Calculated properties

[r2SCAN] tetragonal Sc₂PdAg (110) [P4/mmm, tetragonal], 11.7 Å thin film: ⟨dNN⟩ = 2.788 Å, geometric slab thickness excluding atomic radii = 9.485 Å, shortest nearest-neighbor distance = 2.665 Å
[r2SCAN] monoclinic Ba₃Mg₂As₄ (010) [C2/m, monoclinic], 4.5 Å thin film: ⟨dNN⟩ = 2.740 Å, geometric slab thickness excluding atomic radii = 3.016 Å, shortest nearest-neighbor distance = 2.405 Å
[r2SCAN] monoclinic Ca₄PdIn (010) [C2/c, monoclinic], 13.8 Å thin film: ⟨dNN⟩ = 3.081 Å, geometric slab thickness excluding atomic radii = 11.80 Å, shortest nearest-neighbor distance = 2.989 Å
[r2SCAN] tetragonal V₃Ni₂ (110) [I4/mmm, tetragonal], 3.5 Å thin film: ⟨dNN⟩ = 2.375 Å, geometric slab thickness excluding atomic radii = 1.686 Å, shortest nearest-neighbor distance = 2.330 Å
[r2SCAN] monoclinic Pd₄CuSn (010) [C2/m, monoclinic], 8.6 Å thin film: ⟨dNN⟩ = 2.692 Å, geometric slab thickness excluding atomic radii = 7.019 Å, shortest nearest-neighbor distance = 2.680 Å
[r2SCAN] CsCo2P2 [I4/mmm], (100) surface, 3.6 Å film: ⟨dNN⟩ = 2.399 Å, geometric slab thickness excluding atomic radii = 2.572 Å, shortest nearest-neighbor distance = 2.081 Å
[PBEsol] ScPdAu4, (010) film, about 9 Å thick (on the ordered crystal's own axes), with Zn for the outermost Au: ⟨dNN⟩ = 2.692 Å, thickness between the outermost atoms = 6.991 Å, first-neighbor distance from a substitutional site to the film's host atoms = 2.650 Å
[PBEsol] orthorhombic Au₃In₃Sn₂ (110) [Pmm2, orthorhombic], 4.8 Å thin film: ⟨dNN⟩ = 2.920 Å, geometric slab thickness excluding atomic radii = 2.789 Å, shortest nearest-neighbor distance = 2.763 Å
[PBEsol] TaV₅C₄, (100)-oriented slab, ca. 12 Å thick, in the ordered crystal's own setting, outermost V sites occupied by W: ⟨dNN⟩ = 2.036 Å, thickness between the outermost atoms = 10.80 Å, first-neighbor distance from a substitutional site to the film's host atoms = 2.009 Å
[r2SCAN] wurtzite aluminum monophosphide (11-20), 3.9 Å thin film: ⟨dNN⟩ = 2.286 Å, geometric slab thickness excluding atomic radii = 2.223 Å, shortest nearest-neighbor distance = 2.286 Å
[PBEsol] monoclinic Ba₂CaMoO₆ (010) [C2/m, monoclinic], 8.8 Å thin film: ⟨dNN⟩ = 2.097 Å, geometric slab thickness excluding atomic radii = 8.393 Å, shortest nearest-neighbor distance = 1.784 Å
[r2SCAN] monoclinic CaMg₂Zn₉ (100) [C2/m, monoclinic], 4.2 Å thin film: ⟨dNN⟩ = 2.609 Å, geometric slab thickness excluding atomic radii = 2.940 Å, shortest nearest-neighbor distance = 2.474 Å
[r2SCAN] rhombohedral In₃Al₂PSb₄ (11-20) [R3m, rhombohedral], 6.6 Å thin film: ⟨dNN⟩ = 2.634 Å, geometric slab thickness excluding atomic radii = 5.239 Å, shortest nearest-neighbor distance = 2.307 Å
[r2SCAN] tetragonal SrIrPdGa₂ (100) [P4/nmm, tetragonal], 8.7 Å thin film: ⟨dNN⟩ = 2.603 Å, geometric slab thickness excluding atomic radii = 6.804 Å, shortest nearest-neighbor distance = 2.436 Å
[r2SCAN] rhombohedral Nb₆Ni₇ (10-11) [R-3m, rhombohedral], 12.4 Å thin film: ⟨dNN⟩ = 2.505 Å, geometric slab thickness excluding atomic radii = 11.68 Å, shortest nearest-neighbor distance = 2.379 Å
[r2SCAN] orthorhombic Y₂InN (001) [Cmcm, orthorhombic], 12.0 Å thin film: ⟨dNN⟩ = 2.529 Å, geometric slab thickness excluding atomic radii = 10.07 Å, shortest nearest-neighbor distance = 2.314 Å
[r2SCAN] monoclinic Ba₆O₅F (010) [C2/m, monoclinic], 17.4 Å thin film: ⟨dNN⟩ = 2.607 Å, geometric slab thickness excluding atomic radii = 16.04 Å, shortest nearest-neighbor distance = 2.480 Å
[r2SCAN] VTa2NbC4 [R3m], (11-20) surface, 7.7 Å film: ⟨dNN⟩ = 2.083 Å, geometric slab thickness excluding atomic radii = 6.330 Å, shortest nearest-neighbor distance = 1.925 Å
[r2SCAN] tetragonal ordered Zr₀.₅Ti₁.₅Ge (100) [I4mm, tetragonal], 3.7 Å thin film: ⟨dNN⟩ = 2.610 Å, geometric slab thickness excluding atomic radii = 2.192 Å, shortest nearest-neighbor distance = 2.517 Å
[r2SCAN] monoclinic MgZn₂ (001) [C2/c, monoclinic], 7.2 Å thin film: ⟨dNN⟩ = 2.733 Å, geometric slab thickness excluding atomic radii = 5.289 Å, shortest nearest-neighbor distance = 2.714 Å
[r2SCAN] tetragonal ScGeSe (100) [P4/nmm, tetragonal], 5.5 Å thin film: ⟨dNN⟩ = 2.565 Å, geometric slab thickness excluding atomic radii = 4.070 Å, shortest nearest-neighbor distance = 2.546 Å
[HSE06] tetragonal Li₂AcBS₄ (100) [I-42m, tetragonal], 12.6 Å thin film: ⟨dNN⟩ = 2.186 Å, geometric slab thickness excluding atomic radii = 12.02 Å, shortest nearest-neighbor distance = 1.920 Å
[PBEsol] thorium(IV) carbide, (001)-oriented slab, thickness ~8 Å, Zr replacing the outermost Th atoms: ⟨dNN⟩ = 2.335 Å, thickness between the outermost atoms = 4.796 Å, first-neighbor distance from a substitutional site to the film's host atoms = 2.271 Å
[HSE06] monoclinic Sr₅N₂Se₂ (110) [C2/m, monoclinic], 9.2 Å thin film: ⟨dNN⟩ = 2.565 Å, geometric slab thickness excluding atomic radii = 8.236 Å, shortest nearest-neighbor distance = 2.414 Å